Calculated properties

formula  space group  case  theory  remark  smallest-magnitude principal value of the ¹¹B hyperfine tensor [MHz]  boron-11 HFC principal value (second largest in magnitude) [MHz]  ¹¹B principal hyperfine component A_zz (largest in magnitude) [MHz]  core-polarization contribution to the ¹¹B isotropic hyperfine coupling constant [MHz]
h-BN  P63/mmc, #194  defect pair of a B antisite on the N site and a N antisite on the B site (B_N–N_B), at the measured lattice, charge +1, spin 1/2, about Cs symmetry, nucleus: B with 3 N at 1.37 to 1.45 Å, 1.45 Å from the atom with the most spin  HSE  in a test radical the isotropic part was over 25% off the all-electron value  -6.41  -9.17  -12.6  -0.67